Computed values

Calculations on randomly placed F atoms on Si sites in NiSi2 in Fm-3m (2.9 per 100 lattice sites, or 4% of the Si sites) with LDA on PBEsol geometries (remark: many defects may have changed form on relaxing; not fully relaxed) yield a density of states at the Fermi level of 0.28 states/(eV atom).
Calculations on a suspended (111)-oriented film, 1.09 nm in thickness, of ScAl$_{2}$ in Fd$\bar{3}$m, cubic (9 atomic layers thick, Al surface and Sc subsurface layers on each side, 1.64 Å apart before relaxation) with DFT (r2SCAN) yield a density of states at the Fermi level of 0.549 states/(eV atom).
With LDA on PBEsol geometries, we obtain for randomly placed Ni vacancies in Ni3Al in Pm-3m (12.0 per 100 lattice sites, or 16% of the Ni sites, begun with parallel moments) (remark: any ferromagnetism of this host is weak, and may not be real; a cell changed shape, which a film might not allow) a density of states at the Fermi level of 1.1 states/(eV atom).
Calculations on a free-standing 0.79 nm thick (0001) film of Co in P63/mmc (4 atomic layers, with 9.6 N atoms/nm² adsorbed in an ordered layer on the top face) with DFT (PBEsol) (remark: a lower magnetic state may have been missed) yield a density of states at the Fermi level (per atom of the conductor) of 1.06 states/(eV atom).
With PBEsol on rescaled r2SCAN geometries, we obtain for a free-standing 0.95 nm diameter [001] nanowire of TiSi2 in Cmcm (18 atoms per repeat, as Ti6Si12) (remark: its moments gain little, and may vanish with more k-points) a density of states at the Fermi level of 0.494 states/(eV atom).
Calculations on randomly placed Si atoms on Fe sites in FeSi2 in P4/mmm (6.2 per 100 lattice sites, or 19% of the Fe sites, begun with parallel moments) with LDA on PBEsol geometries (remark: a cell changed shape, which a film might not allow) yield a density of states at the Fermi level of 0.41 states/(eV atom).
With PBEsol + non-self-consistent spin-orbit coupling on rescaled r2SCAN geometries, we obtain for an isolated [010] nanowire with a diameter of 1.33 nm, made of iridium monosilicide in Pnma, orthorhombic (32 atoms per unit cell, composition Ir$_{16}$Si$_{16}$) a density of states at the Fermi level of 0.618 states/(eV atom).
With r2SCAN on PBEsol geometries, we obtain for rhenium atoms randomly occupying molybdenum lattice sites in molybdenum in Im$\bar{3}$m, cubic (concentration of 25.0 per 100 host sites) a density of states at the Fermi level of 0.79 states/(eV atom).
Calculations on niobium atoms randomly occupying tantalum lattice sites in elemental tantalum in Im$\bar{3}$m, cubic (concentration of 12.0 per 100 host sites) with LDA on PBEsol geometries yield a density of states at the Fermi level of 1.3 states/(eV atom).
Calculations on an isolated [10$\bar{1}$0] nanowire with a diameter of 0.64 nm, made of Al$_{3}$Pd$_{2}$ in P$\bar{3}$m1, trigonal (15 atoms per unit cell, composition Al$_{9}$Pd$_{6}$) with DFT (r2SCAN) (remark: partly reconstructed from the ideal cut) yield a density of states at the Fermi level of 0.477 states/(eV atom).
Calculations on a free-standing 0.81 nm diameter [100] nanowire of Al3Zr in I4/mmm (D023 structure, 12 atoms per repeat, as Al9Zr3) with PBEsol on rescaled r2SCAN geometries (remark: functionals differ widely on its moments; its moments gain little, and may vanish with more k-points) yield a density of states at the Fermi level of 0.818 states/(eV atom).
Calculations on an isolated [111] nanowire with a diameter of 1.26 nm, made of titanium(III) nitride in Fm$\bar{3}$m, cubic (96 atoms per unit cell, composition Ti$_{48}$N$_{48}$) with RPBE on rescaled r2SCAN geometries yield a density of states at the Fermi level of 0.476 states/(eV atom).
Calculations on non-crystalline Mo$_{36}$Si$_{24}$N$_{40}$ (from a melt-quench simulation) with r2SCAN on PBEsol geometries (remark: a learned potential made the glass) yield a density of states at the Fermi level of 0.35 states/(eV atom).
With PBEsol + non-self-consistent spin-orbit coupling on rescaled r2SCAN geometries, we obtain for a suspended (0001)-oriented film, 1.09 nm in thickness, of tantalum disilicide in P6$_{2}$22, hexagonal (number of atomic layers N = 5) a density of states at the Fermi level of 0.741 states/(eV atom).
Calculations on randomly placed Ar atoms on Co sites in CoSi2 in Fm-3m (2.9 per 100 lattice sites, or 9% of the Co sites) with r2SCAN on PBEsol geometries (remark: many defects may have changed form on relaxing) yield a density of states at the Fermi level of 0.24 states/(eV atom).
Calculations on vacancies created by randomly removing Al atoms in LaAl$_{2}$ in Fd$\bar{3}$m, cubic (c = 5.9/100 per lattice site, or 9% relative to Al sites only) with DFT (PBEsol) yield a density of states at the Fermi level of 0.57 states/(eV atom).
Calculations on an isolated [100] nanowire with a diameter of 0.77 nm, made of diplatinum silicide in I4/mmm, tetragonal (12 atoms per unit cell, composition Pt$_{8}$Si$_{4}$) with RPBE on rescaled r2SCAN geometries yield a density of states at the Fermi level of 0.699 states/(eV atom).
With r2SCAN on PBEsol geometries, we obtain for boron atoms randomly occupying silicon lattice sites in cobalt monosilicide in P2$_{1}$3, cubic (24% Si-site defects, equivalent to 12.0 in every 100 lattice sites, spins initialized ferromagnetically) (remark: this functional tends to overestimate metals' moments) a density of states at the Fermi level of 0.29 states/(eV atom).
With r2SCAN on PBEsol geometries, we obtain for non-crystalline Ta$_{48}$C$_{12}$N$_{40}$ (from a melt-quench simulation) (remark: some light atoms bonded to each other; a learned potential made the glass) a density of states at the Fermi level of 0.29 states/(eV atom).
Calculations on randomly placed Si atoms on Co sites in Co2Si in Pnma (3.1 per 100 lattice sites, or 5% of the Co sites, begun with parallel moments) with LDA on PBEsol geometries (remark: any ferromagnetism of this host is weak, and may not be real) yield a density of states at the Fermi level of 0.95 states/(eV atom).
Calculations on an isolated [100] nanowire with a diameter of 0.62 nm, made of HfAl$_{3}$ in I4/mmm, tetragonal (D0_22, 7-atom repeat unit (Al$_{5}$Hf$_{2}$)) with RPBE on rescaled r2SCAN geometries (remark: run without spin, though it may be magnetic) yield a density of states at the Fermi level of 0.943 states/(eV atom).
Calculations on a suspended (112)-oriented film, 0.91 nm in thickness, of titanium trialuminide in I4/mmm, tetragonal (D0_22 structure, 4 atomic layers thick) with RPBE on rescaled r2SCAN geometries (remark: functionals differ widely on its moments) yield a density of states at the Fermi level of 0.546 states/(eV atom).
With PBEsol on rescaled r2SCAN geometries, we obtain for a free-standing 1.75 nm thick (001) film of Ni2Si in Pnma (30 atomic layers, both faces Ni-terminated and cut 0.64 Å above the next Si layer) a density of states at the Fermi level of 0.495 states/(eV atom).
Calculations on a free-standing 0.86 nm diameter [0001] nanowire of Cu2Al3 in P-3m1 (20 atoms per repeat, as Al12Cu8) with RPBE on rescaled r2SCAN geometries yield a density of states at the Fermi level of 0.222 states/(eV atom).
With LDA on PBEsol geometries, we obtain for random substitution of rhodium by vanadium in elemental rhodium in Fm$\bar{3}$m, cubic (concentration of 2.9 per 100 host sites) a density of states at the Fermi level of 1.2 states/(eV atom).
Calculations on ruthenium atoms randomly occupying iridium lattice sites in iridium in Fm$\bar{3}$m, cubic (concentration of 5.8 per 100 host sites) with LDA on PBEsol geometries yield a density of states at the Fermi level of 0.87 states/(eV atom).
Calculations on non-crystalline Ru$_{36}$W$_{24}$N$_{40}$ (from a melt-quench simulation) with r2SCAN on PBEsol geometries (remark: a learned potential made the glass) yield a density of states at the Fermi level of 0.49 states/(eV atom).
With DFT (r2SCAN), we obtain for a free-standing 0.56 nm diameter [100] nanowire of TiAl in P4/mmm (indices of the four-atom cell, 6 atoms per repeat, as Al3Ti3) (remark: magnetic here, unlike the bulk, perhaps spuriously; functionals differ widely on its moments; another spin state competes) a density of states at the Fermi level of 0.177 states/(eV atom).